First-principles data

Q: What does DFT-r2SCAN give for a (103) slab of BBi2Sc4 [I4/mmm] (Sc-terminated, with ScB beneath)?
A: The work function is 2.91 eV.